{"compound": "triclinic ClCuI(100) slab", "space_group": "P-1", "system": "t_film = 12.0 Å", "method": "HSEsol", "remark": "doubtful: the run may have ended in a false, metastable or unconverged electronic or spin state", "average DOS within approximately ±0.2 eV of the Fermi level [states/eV per atom]": 0.696}